Computed values

[RPBE ΔSCF on r²SCAN+rVV10 geometries] O-precovered Ru(0001) (0.25 ML, hcp sites, 2×2), surface Ru atom (bonded to 9 Ru, and to Cl of the adsorbate; 1.2 Å below the adsorbate-free surface's top heavy atom) beside intact adsorbed WOCl4, surface coverage 0.99 nm⁻² (remark: its lab check passed, but had no case like this; at best metastable, as a reacted form is lower): binding energy of the Ru 3d5/2 photoemission line (zero at the Fermi level, calibrated using one measured line) = 279.67 eV, ΔE_B(Ru 3d5/2) relative to the substrate line = -0.33 eV